First-principles data

formula & symmetry & system & functional & average DOS within approximately ±0.2 eV of the Fermi level [states/eV per atom] & largest atomic spin magnetic moment [μ_B] \\
\hline
Co1 Ge2 Ir1 & Fm3̄m & (110) face, 8.5-Å-thick slab & DFT-HSE06 & 0.357 & 1.848 \\